Simulation summary

LAK on r2SCAN geometries predicts that an O atom (bonded to 3 In; 3.29 Å from the defect) at an O vacancy holding one H (charge +1; as H on metal; the missing O was bonded to 2 In, 1 Ga and 1 Zn; nearest metals Ga at 1.8 Å, In at 2.1 Å, Zn at 2.5 Å, In at 2.5 Å and In at 3.6 Å) in amorphous mixed oxide of indium, gallium and zinc in the atomic proportions 2:3:1 (remark: such values missed their lab check; a learned potential made the glass) has a quadrupole coupling C_Q of ¹⁷O of -4.49 MHz. HSE06 on r2SCAN geometries gives an O atom (bonded to 1 In and 2 Ga at 1.85 to 2.09 Å) (the lower in coupling of 2 such) in In-Ga-O in the amorphous phase (In:Ga at. ratio 1:1) (pristine, quenched model 4) (remark: such values missed their lab check; a learned potential made the glass) a quadrupole coupling C_Q of ¹⁷O of 5.09 MHz. r2SCAN gives an O atom (bonded to 2 In and 2 Zn; 2.74 Å from the defect) at an O vacancy (charge +2; the missing O was bonded to 2 Ga and 1 Zn; nearest metals Ga at 1.7 Å, Zn at 1.9 Å, Ga at 1.9 Å, Zn at 3.3 Å and In at 3.3 Å) in amorphous In-Ga-Zn oxide (In:Ga:Zn = 1:1:2) (remark: such values missed their lab check; a learned potential made the glass; the structure isn't a minimum in HSE06; includes a lasting rearrangement of the glass) a quadrupole coupling C_Q of ¹⁷O of -1.63 MHz and a field-gradient asymmetry η of 0.62. LAK on r2SCAN geometries gives an O atom (bonded to 3 In and 1 Zn; 3.90 Å from the defect) at interstitial H (charge +1; as a hydroxyl; nearest metals In at 2.6 Å, In at 2.6 Å, In at 3.0 Å, Ga at 3.2 Å and In at 3.8 Å) in amorphous mixed oxide of indium, gallium and zinc in the atomic proportions 3:1:1 (remark: such values missed their lab check; a learned potential made the glass) a quadrupole coupling C_Q of ¹⁷O of -1.82 MHz. r2SCAN predicts that an O atom (bonded to 1 Ga and 2 Zn; 3.97 Å from the defect) at interstitial H (charge -1; as H on metal; nearest metals Ga at 1.6 Å, Zn at 2.0 Å, Zn at 2.1 Å, Zn at 3.2 Å and Zn at 3.3 Å) in amorphous mixed oxide of indium, gallium and zinc in the atomic proportions 1:3:6 (remark: such values missed their lab check; a learned potential made the glass; usually not the lowest form at this charge) has a quadrupole coupling C_Q of ¹⁷O of 4.97 MHz and a field-gradient asymmetry η of 0.17. LAK on r2SCAN geometries predicts that an O atom (bonded to 3 Ga; 2.63 Å from the defect) at an O vacancy holding one H (charge -1; as H on metal; the missing O was bonded to 3 Ga; nearest metals Ga at 1.6 Å, In at 1.8 Å, Ga at 2.1 Å, Ga at 3.1 Å and Ga at 3.4 Å) in In-Ga-O in the amorphous phase (In:Ga at. ratio 1:5) (remark: such values missed their lab check; a learned potential made the glass; metals trap two of the electrons, and in HSE06 such forms are almost never as stable as charge +1) has a quadrupole coupling C_Q of ¹⁷O of 5.57 MHz. LAK on r2SCAN geometries predicts that an O atom (bonded to 1 In, 1 Ga and 1 Zn; 2.63 Å from the defect) at an O vacancy holding one H (charge +1; as H on metal; the missing O was bonded to 1 In, 1 Ga and 2 Zn; nearest metals Ga at 1.7 Å, Zn at 2.1 Å, Zn at 2.3 Å, In at 2.8 Å and Ga at 3.5 Å) in amorphous mixed oxide of indium, gallium and zinc in the atomic proportions 1:3:2 (remark: such values missed their lab check; a learned potential made the glass) has a quadrupole coupling C_Q of ¹⁷O of 5.03 MHz. HSE06 on r2SCAN geometries gives an O atom (bonded to 1 In and 2 Ga; 3.93 Å from the defect) at an O vacancy holding two H (charge 0; as two H on metals; the missing O was bonded to 3 In; nearest metals In at 1.9 Å, In at 2.2 Å, In at 2.3 Å, Zn at 2.9 Å and Zn at 3.2 Å) in amorphous mixed oxide of indium, gallium and zinc in the atomic proportions 4:2:3 (remark: such values missed their lab check; a learned potential made the glass) a quadrupole coupling C_Q of ¹⁷O of 5.59 MHz.